First-principles data

InGaZnO₄ quenched into the amorphous state at 270 K ps⁻¹, Ga atom (bonded to 4 O at 1.81 to 1.89 Å), defect-free quenched configuration #3 by HSE06 on r²SCAN geometries (remark: such values missed their lab check; a learned potential made the glass) → ⁷¹Ga NMR quadrupolar coupling parameter C_Q 15.5 MHz
α-cristobalite SiO₂ (101) with silanol number αOH = 4.9 nm⁻² (single silanols), surface Si atom (bonded to 3 O, and to F of the adsorbate; 1.8 Å below the adsorbate-free surface's top heavy atom) beside reacted ClF3 (split into ClF2HO (with OH from the slab, with no bond to the surface) and F (on Si)), at a coverage of 0.61/nm² by r²SCAN+rVV10 (remark: other products may be lower) → shortest Si–O bond length 1.60 Å, Si-O bond length (max) 1.61 Å, Si–F bond length to the adsorbate 1.58 Å